First-principles data

H-terminated Ge(111) (one H per top-layer Ge atom), surface Ge atom (bonded to H and 3 Ge; level with the surface's top heavy atom; one of 9 alike) by r2SCAN ΔSCF on r2SCAN+rVV10 geometries (remark: a 3p hole stands in for the 3d one) → vacuum-referenced Ge 3d5/2 core-level binding energy calibrated against one experimental peak 33.93 eV, Ge 3d5/2 CLS relative to the substrate component 0.17 eV, initial-state term of ΔEB(Ge 3d5/2) relative to the substrate line -0.03 eV, final-state contribution to the Ge 3d5/2 core-level shift relative to the substrate peak 0.20 eV
(2×1)-reconstructed Si₀.₅Ge₀.₅(100) with each dimer atom capped by a single H, surface Ge atom (bonded to 3 Ge, and to Ru of the adsorbate; 1.2 Å below the adsorbate-free surface's top heavy atom) beside reacted RuO4 (split into O3Ru (on Ge and Si) and O (on Si)), at a coverage of 0.82/nm² by HSE06 ΔSCF on r2SCAN+rVV10 geometries (remark: its lab check passed, but had no case like this; one random arrangement of the alloy; a 3p hole stands in for the 3d one; other products may be lower) → binding energy Eb of the germanium 3d5/2 level with respect to the vacuum level of the surface without adsorbates (calibrated to one measured line) 34.11 eV, Ge 3d5/2 CLS relative to the substrate component 0.42 eV
clean Cu(111), Ge atom (bonded to 2 H, and to 3 Cu of the surface) of intact adsorbed GeH2, at a coverage of 1.14/nm² by PBEsol ΔSCF on r2SCAN+rVV10 geometries (remark: its lab check passed, but had no case like this; a 3p hole stands in for the 3d one; at best metastable, as a reacted form is lower) → Ge 3d5/2 core-level binding energy (CLBE, Fermi-level reference, aligned to one measured peak) 28.71 eV
CoSi₂(111) (bare, Si-Co-Si termination), Ge atom (in GeH2; bonded to 2 H, and to Co and Si of the surface) of reacted GeH4 (split into GeH2 (on Co and Si) and 2 × H (on Si)), at a coverage of 0.91/nm² by r2SCAN ΔSCF on r2SCAN+rVV10 geometries (remark: its lab check passed, but had no case like this; a 3p hole stands in for the 3d one; other products may be lower) → Ge 3d5/2 core-level binding energy (CLBE, Fermi-level reference, aligned to one measured peak) 29.60 eV